Compound & Method & Remark & Surface reaction energy ΔE, each adsorbate in its own cell [eV] \\
\hline
the reaction cyclo[C(CHCH2)CHCHCHCHCH]* → cyclo[C(CHCH)CHCHCHCHCH]* + H* on Mo(110) & r2SCAN+rVV10//rev-vdW-DF2 & not checked against measurements & -0.33 \\
decomposition of adsorbed CH3C(C)C(CC)CHCHCC to adsorbed CCCHCHCCC and adsorbed CH3CC on the Ru(0001) surface & RPBE//rev-vdW-DF2 & not checked against measurements & -0.14 \\